Simulation summary

compound  system  functional  remark  result
4H-SiC  Hg<sub>Si</sub>, 4H polytype, charge 0, spin 1, on the hexagonal site of Si, about Cs symmetry, nucleus: C with 4 Si at 1.88 to 1.90 Å, 5.49 Å from the atom with the most spin, mean of 2 alike  r2SCAN on HSE06 geometries  in a test radical the isotropic part was over 25% off the all-electron value  isotropic ¹³C hyperfine coupling a 8.43 MHz; axial ¹³C hyperfine coupling b (A∥ = a + 2b) 4.16 MHz
cubic diamond (C)  Zn<sub>C</sub>, charge +1, spin 3/2, about Td symmetry, nucleus: C with 4 C at 1.53 to 1.54 Å, 3.72 Å from the atom with the most spin, mean of 12 alike  DD-PBE0 on HSE06 geometries  -  isotropic ¹³C hyperfine coupling a 1.44 MHz; axial ¹³C hyperfine coupling b (A∥ = a + 2b) 0.57 MHz; net spin on the atom (in its Voronoi cell) 0.010 electrons